Calculated properties

gaseous Ru(NMe2)3 (name: tris(dimethylamido)ruthenium) was studied in ωB97M-V//ωB97X-D3(BJ) (remark: not checked against measurements), where its adiabatic ionization energy equals 6.46 eV, its vertical electron affinity equals 0.45 eV, its adiabatic electron affinity equals 0.62 eV and its anion vertical detachment energy equals 0.58 eV.
a single Co adatom on one pseudomorphic layer of Ta grown on Mo(110) was studied in transition-state theory on PBEsol with r2SCAN+rVV10's prefactor (remark: not checked against measurements; functionals disagree on its spin; the added element's arrangement is assumed), where its rate per path of hopping in the easiest direction (25 °C) equals 76 s⁻¹, its rate per path of hopping in the easiest direction (100 °C) equals 9600 s⁻¹, its rate per path of hopping in the easiest direction (250 °C) equals 2.4e+06 s⁻¹ and its rate per path of hopping in the easiest direction (400 °C) equals 5.1e+07 s⁻¹.
Within DFT-HSE06, Ir replacing Si (Ir_Si) in α-quartz SiO₂ in P3₂21 (q = 0, S = 3/2, approximately C1 symmetry) is found to have a net spin on all the Ir atoms of 1.90 electrons, a net spin on all the O atoms of 1.06 electrons and a net spin on all the Si atoms of 0.04 electrons.
Within DFT-r2SCAN, H interstitial near the amorphous HfO₂/amorphous InGaZn₄O₇ interface (5.8 Å from interface 2 in a-HfO₂, bonded to 1 O for q = +1 and to 2 Hf for q = -1) (remark: one site in one model; shallow levels aren't counted; its depth differs with its charge) is found to have a stable charge across the gap of amorphous InGaZn4O7 of 1 e.
[0001](011̄0) slip in TaSi₂ in P6₂22 (slip between atomic layers separated by 0.66 Å) was studied in PBEsol on r2SCAN geometries (remark: not checked against measurements), where its unstable stacking fault energy (relaxed only along the normal) equals 3216 mJ/m².
Within HSE06 on r2SCAN+rVV10 geometries, an AbA BcB CaC van der Waals homostructure of 3 WSe₂ layers (atomic planes listed from the bottom, A/B/C for anions and a/b/c for cations) (remark: not checked against measurements) is found to have a share of the conduction band minimum on layer 2 from the bottom of 46 % and a share of the conduction band minimum on layer 3 from the bottom of 17 %.
An In atom (with a share of the trapped electrons; neighbours O at 2.08, 2.17, 2.18 and 2.22 Å; nearest metal Zn at 2.65 Å; 1.86 Å from the defect) at an O vacancy (charge 0; the missing O was bonded to 3 In and 1 Zn; nearest metals Zn at 1.8 Å, In at 1.9 Å, In at 2.1 Å, In at 2.2 Å and In at 3.6 Å) in amorphous In-Ga-Zn-O (In:Ga:Zn = 2:1:1) was studied in LAK on r2SCAN geometries (remark: such values missed their lab check, which had only other elements; a learned potential made the glass; includes a lasting rearrangement of the glass), where its quadrupole coupling C_Q of ¹¹⁵In equals -199 MHz and its field-gradient asymmetry η equals 0.72.
The reaction Si-CH3 + HCl → Si-Cl + CH4 of one molecule with one Si-CH3 bond in Si₃₀C₁₀O₅₅H₃₀ supercell representing OSG (SiCOH) with 1 terminal methyl per 3 Si (one bond selected for low ETS, r = 1.84 Å, θ(Si–C–X) = 110°/111°/112°, nearest neighbors of attacked Si: 3 O and 1 C, of leaving C: 3 H and 1 Si) was studied in transition-state theory on r2SCAN+rVV10 (remark: not checked against measurements; the glass is a bond-switching model; no tunnelling or back reaction), where its log10 of the prefactor in s⁻¹ (including the zero-point term, 900 °C) equals 11.7.
Within B2GP-PLYP-D3(BJ)//ωB97X-D3(BJ), cleavage of the W(NH₂)–Cl bond in gas-phase WCl(NH₂) (remark: not checked against measurements; a ground state's spin is unsure) is found to have a bond dissociation energy at 0 K of 4.62 eV.
the NH₃-facilitated reaction of water with Si(SiH₃)F₂-SiH₃ (a silicon cluster model) that breaks the Si–Si bond in aqueous solution (explicit solvation by 3 further H2O, 1 mol dm⁻³ etchant, by an associative mechanism) was studied in PBE0-D3(BJ)/SMD//B3LYP-D4 (remark: this method missed its lab check; the change with temperature is unreliable), where its log10 of the Eyring rate per bond in s⁻¹ (80 °C, 1 mol/L of etchant) equals 6.3.
Within vdW-DF2, PCl₃ on (1×1)-H/Ru(0001), H at fcc sites (adsorbed without dissociation, 0.99/nm²) is found to have a shortest bond from adsorbate P to surface Ru of 2.33 Å.
Within DFT-HSE06, the Mg–vacancy complex (Mg_Ga–V_O) in beta-Ga₂O₃ (charge 0, spin 1/2, on the O site with 3 Ga at a mean 1.91 Å and the Ga site with 6 O at a mean 2.00 Å, about C1 symmetry, nucleus: O with 4 Ga at 1.87 to 2.07 Å, 1.87 Å from the atom with the most spin) (remark: this charge is never the stable one) is found to have a net p spin on the atom (in its PAW sphere) of 0.032 electrons.
The vacancy–H complex (V_In–Hᵢ) in CuAu-type GaInAs₂ (ordered alloy, lowest-energy configuration for each charge state) was studied in DFT-HSE06 (remark: not checked against measurements), where its transition level above the valence band top at a hydrostatic volume change of -1.5% (0/-1) equals 0.081 eV, its transition level above the valence band top at a hydrostatic volume change of +1.5% (0/-1) equals 0.034 eV, its transition level above the valence band top at -2% biaxial strain in the (001) plane (0/-1) equals 0.156 eV, its transition level above the valence band top at -1% strain under uniaxial stress along [100] of the tetragonal cell in the most favourable orientation (0/-1) equals 0.100 eV and its transition level above the valence band top at +1% strain under uniaxial stress along [100] of the tetragonal cell in the most favourable orientation (0/-1) equals 0.055 eV.
Within DFT-PBEsol, a single Cu adatom on β-Si3N4(0001) with 6.0 Si-H and 6.0 NH per nm² (unreacted with the surface) (remark: the same calculation in r2SCAN+rVV10 missed its lab check) is found to have a binding energy against the free atom (positive if bound) of 0.94 eV.
one Zn atom on a perfect, vacancy-free 1T-SnS₂ ML sheet (freestanding) was studied in HSE06+rVV10 on r2SCAN+rVV10 geometries (remark: the same calculation in r2SCAN+rVV10 missed its lab check), where its binding energy (at its deepest site, against the free atom, positive if bound) equals 1.01 eV.
Within DFT-PBEsol, Cr diffusing interstitially in C in Fd3̄m (path: the lowest for long-range travel, charge 0) (remark: a rival form or path lies close; the same calculation in r2SCAN missed its lab check) is found to have a lowest principal value of the saddle's elastic dipole less the ground state's orientation average (positive if it expands the crystal) of -17.0 eV, a middle principal value of the saddle's elastic dipole less the ground state's orientation average (positive if it expands the crystal) of 6.4 eV and a highest principal value of the saddle's elastic dipole less the ground state's orientation average (positive if it expands the crystal) of 14.9 eV.